DFT results

Li2ZnBr2Cl2 (Cmm2) by vdW-DF-cx → formation energy per atom -1.56 eV per atom
Rb2TaNbO6 (R3m) by DFT (r2SCAN) → computed lowest direct band-gap energy E_dir 2.885 eV
filled beta-cristobalite-type CsTaN2 (Fd-3m) by DFT-LDA → bulk modulus B 115 GPa
NaHf2N3 (P-3m1), -0.5% biaxial strain in the (0001) plane by hybrid DFT (HSE06) → computed electronic band gap 2.94 eV
RbCo₂P₂ (I4/mmm) by hybrid DFT (HSE06) → cell volume per atom 18.2 A^3/atom
BaO3 (Aea2), at 7.5 GPa by HLE16 → ⟨ε∞⟩ 2.761, long-wavelength index of refraction (isotropic average) 1.661
Li4AgBr5 (R3m) by vdW-DF-cx → CBM effective mass 0.47 m_0
SrZnAgSn2 (I-4m2), on the lattice of SrMgAgSn2 by WC → average DOS within approximately ±0.2 eV of the Fermi level 0.223 states/eV per atom
TiHfSb (I4/mmm) by hybrid DFT (HSE06) → lowest Γ-point phonon frequency excluding acoustic modes (imaginary reported as negative) 80.64 1/cm
LiNbO3-type MgTiO₃ (R3c), +2% strain along [11-20], no Poisson relaxation by DFT-LDA → energy difference ΔE with respect to the unstrained lattice 4.163 meV atom⁻¹, uniaxial stress (+ tensile, − compressive) 6.605 GPa
NbAl (Fd-3m), at the lattice parameters of WAl by DFT-LDA (remark: without LO-TO splitting) → highest optical phonon frequency at Γ 366 1/cm
CaGa2SiN4 (I-42m) by DFT (PBEsol) → CBM effective mass 0.23 m_0
WPtCu (P4/nmm), (110) plane strained biaxially by +2%, remaining dimensions unchanged by r²SCAN+D3(BJ)+SOC → average DOS within approximately ±0.2 eV of the Fermi level 0.434 states/eV per atom, energy difference ΔE with respect to the unstrained lattice 17.31 meV atom⁻¹, mean in-plane stress σ∥ (positive = tensile) 9.382 GPa
Cs2ScBiTe4 (P2/m) by DFT (r2SCAN) → density 5.488 g/cm³, mean distance to the closest neighbouring atom 3.220 angstrom, unit cell dimension a 7.843 angstrom, unit cell dimension b 4.484 angstrom, c-axis length 9.222 angstrom, β (conventional cell) 106.1 deg
Ce2NBi (P4/nmm) by DFT (r2SCAN) → cell volume per atom 26.1 A^3/atom
CuRh₂Al₄ (Cmmm) by DFT (PBEsol) → lowest Γ-point phonon frequency excluding acoustic modes (imaginary reported as negative) 126.2 1/cm, λe-ph 0.568, electron mean free path at room temperature 7.000 nm